[r²SCAN] AlN (space group P63mc), ordered alloy with B on 1 of 6 Al sites, wurtzite structure, neutral Al5BN6 cell of symmetry P31m, in shear on (10-10) along [-12-10], other stresses relaxed: B-N bond length (most elongated bond of this type) under a shear strain of 0% = 1.646 Å, B-N bond length (most elongated bond of this type) under a shear strain of 1.4% = 1.656 Å, B-N bond length (most elongated bond of this type) under a shear strain of 3.5% = 1.670 Å, B-N bond length (most elongated bond of this type) under a shear strain of 7% = 1.695 Å, B-N bond length (most elongated bond of this type) under a shear strain of 10.5% = 1.722 Å, B-N bond length (most elongated bond of this type) under a shear strain of 14% = 1.753 Å